With r²SCAN, we obtain for Nb2Ru [Fmmm] a near-Fermi-level density of states (DOS, window half-width ≈ 0.4 eV) of 0.852 states/eV per atom. With r²SCAN, we obtain for CdYZnZr [I4/mmm] a near-Fermi-level density of states (DOS, window half-width ≈ 0.4 eV) of 0.775 states/eV per atom, a maximum phonon frequency at Γ (simulation cell) of 189.9 cm⁻¹ and an energy relative to the composition-weighted average of YZrZn2 and YZrCd2 in their P4/mmm forms of 29.24 meV per atom. With PBEsol, we obtain for Fe2Zn2OSe3 [C222] a near-Fermi-level density of states (DOS, window half-width ≈ 0.4 eV) of 0.725 states/eV per atom, a G_Hill of 19.09 GPa, a VRH Young's modulus of 52.62 GPa, a maximum phonon frequency at Γ (simulation cell) of 377.3 cm⁻¹, a highest spin magnetic moment among all atomic sites of 2.675 μ_B and a Voigt-Reuss-Hill Poisson ratio ν_VRH of 0.379. Calculations on Ta8AlGaGe2 [P422] (-1.2% biaxial strain in the (001) plane) with r²SCAN yield a near-Fermi-level density of states (DOS, window half-width ≈ 0.4 eV) of 0.531 states/eV per atom, a total energy per atom referenced to zero strain of 5.972 meV per atom and an average in-plane stress (tensile positive) of -4.359 GPa. With LDA, we obtain for germanium selenide (GeSe) [Cmc2_1] a near-Fermi-level density of states (DOS, window half-width ≈ 0.4 eV) of 0.124 states/eV per atom. With PBEsol+SOC, we obtain for TaNi2 [Fd-3m] a near-Fermi-level density of states (DOS, window half-width ≈ 0.4 eV) of 1.250 states/eV per atom. With GFN1-xTB (tight binding), we obtain for C6Ge5W [C222] a near-Fermi-level density of states (DOS, window half-width ≈ 0.4 eV) of 0.365 states/eV per atom, a G_Hill of 83.04 GPa, a VRH Young's modulus of 211.2 GPa, a Voigt-Reuss-Hill Poisson ratio ν_VRH of 0.272, a vL (polycrystal) of 6.317 km/s and a shear sound speed (polycrystalline) of 3.536 km/s. Calculations on In4NSb3 [Pmm2] with HSE06 yield a near-Fermi-level density of states (DOS, window half-width ≈ 0.4 eV) of 0.092 states/eV per atom. Calculations on 4Hb-TaS2 [P63/mmc] (-1% biaxial strain in the (0001) plane) with MVS yield a near-Fermi-level density of states (DOS, window half-width ≈ 0.4 eV) of 0.487 states/eV per atom. Calculations on ordered TaGe0.25Si1.75 [Pmm2] with HSE06 yield a near-Fermi-level density of states (DOS, window half-width ≈ 0.4 eV) of 0.229 states/eV per atom. With LDA, we obtain for CuIr2Rh2RuW2 [C222] a near-Fermi-level density of states (DOS, window half-width ≈ 0.4 eV) of 0.671 states/eV per atom. Calculations on ReTi2V9 [Cmmm] ((010) plane strained biaxially by +3%, remaining dimensions unchanged) with HSE03 yield a near-Fermi-level density of states (DOS, window half-width ≈ 0.4 eV) of 1.188 states/eV per atom.